AuCNiY2 (P4/mmm, No. 123) was studied in r²SCAN, where its E_form equals -0.66 eV atom⁻¹.
Hf2K3Te6Zr (Cm, No. 8) was studied in GGA-PBEsol (remark: doubtful: it relaxed to a cell whose proportions differ from the given one's by over 8%), where its E_form equals -0.91 eV atom⁻¹.
Within r²SCAN, Ga3Ru4Zr (P4/mmm, No. 123) is found to have an E_form of -0.51 eV atom⁻¹.
Within rVV10, Ti2TeSe5 (Pm) is found to have an E_form of -0.73 eV atom⁻¹.
Na2SnF6 (P-31m) was studied in AM05 (remark: doubtful: it includes the strain energy of another functional's geometry), where its E_form equals -2.66 eV atom⁻¹.
Within vdW-DF-C09, SiTe (Cmc21, No. 36) (remark: doubtful: it includes the strain energy of another functional's geometry) is found to have an E_form of 0.03 eV atom⁻¹.
Within MACE-MPA-0 (machine-learned potential), O4Rb2SbTl (Imm2, No. 44) is found to have an E_form of -1.50 eV atom⁻¹.
Within revTPSS, NbTaAl10 (P312) is found to have an E_form of -0.19 eV atom⁻¹.
ordered BeCdS0.5Te1.5 (Pmm2, No. 25) was studied in GGA-PBEsol, where its E_form equals -0.39 eV atom⁻¹.
Within MACE-MPA-0+D3(BJ) (machine-learned potential), O8Sn3Ti (Immm, No. 71) is found to have an E_form of -2.23 eV atom⁻¹.
Within GGA-PBEsol, HfMg2O4 (C2/m, No. 12) is found to have an E_form of -3.02 eV atom⁻¹.
LaOSn (P4/nmm, No. 129) was studied in r²SCAN, where its E_form equals -2.36 eV atom⁻¹.
Within GGA-PBEsol, LiIrS2 (R-3m) is found to have an E_form of -0.74 eV atom⁻¹.
Within GGA-PBEsol, ordered W0.375Mo0.625 (Fmmm, No. 69) is found to have an E_form of 0.00 eV atom⁻¹.
Within LDA, BeCd3S2Se2 (R3m, No. 160) is found to have an E_form of -0.63 eV atom⁻¹.
Within HSE06, InPd7 (I4/mmm, No. 139) is found to have an E_form of -0.33 eV atom⁻¹.